With G₀W₀@r²SCAN, before the exciton, we obtain for ordered Ga0.5Al0.5P (P63mc) a calculated band gap by G0W0, before the exciton of 2.73 eV.